Simulation summary

crystal, case, theory, remark, ¹¹⁵In C_Q [MHz]
a-InGaZnO4 at a low density of 5.53 g/cm³, "In atom (bonded to 5 O at 2.10 to 2.18 Å), defect-free, melt-quenched sample 2", HSE06 on r2SCAN geometries, "such values missed their lab check, which had only other elements; a learned potential made the glass", 167